Computed values

When LaRhP [P6_3/mmc, no. 194] is calculated with SevenNet-0 (machine-learned potential), the formation energy is -1.27 eV per atom.
We ran PET-OMat-S+D3(BJ) (machine-learned potential) on chalcopyrite ZnSnN2 and found that its volume is 13.6 Å³ per atom.